Computed values

* O vacancy with added S near the amorphous Al2O3/amorphous InGa3Zn2O8 interface, within non-crystalline InGa3Zn2O8, 0.3 Å from interface no. 1: TASK (remark: one site in one model; a metastable level in HSE06; the glass itself may hold the carrier; includes a wider rearrangement of the stack; an unsure charge correction; the same calculation in HSE06 missed its lab check) +4/+3 trap level above the valence band edge of amorphous InGa3Zn2O8 2.21 eV